{"compound": "Cs2InBr5", "space_group": "P4/mmm", "method": "DD-r²SCANH", "calculated energy gap [eV]": 4.8}
{"compound": "TaWSSe3", "space_group": "P-3m1, trigonal", "method": "LDA", "V/N [A^3/atom]": 20}
{"compound": "Zr4AuIn3", "space_group": "P4/mmm, tetragonal", "method": "SevenNet-0 (machine-learned potential)", "V/N [A^3/atom]": 22}
{"compound": "Pb4Cd2Se5Te", "space_group": "P-3m1", "method": "HSE", "bulk modulus K [GPa]": 54}